When the reaction O-Cu(acac)* + H2O → O-Cu(OH)* + Hacac (co-reactant's ligand exchange; following O-H* + Cu(acac)2 → O-Cu(acac)* + Hacac; the grafted Cu is bonded to one O of the surface) on OH-terminated α-cristobalite SiO2(101), 4.9 single SiOH/nm² (1.63 nm² cell) is calculated with ωB97M-V//r²SCAN+rVV10 (remark: not checked against measurements), the adsorption energy before reaction (negative if bound) is -0.95 eV, the reaction energy (from the separated reactants to the separated products) is 1.04 eV, the reaction energy (from the separated reactants to the adsorbed products, before desorption) is 0.23 eV and the desorption energy of the gaseous product is 0.81 eV.